1. Ca2ZnSi3 (Imm2): DFT-r2SCAN first-neighbor distance r(Si–Si) 2.32 Å, shortest Zn–Si distance 2.38 Å, shortest Ca–Zn distance 3.13 Å, shortest Ca–Si distance 3.14 Å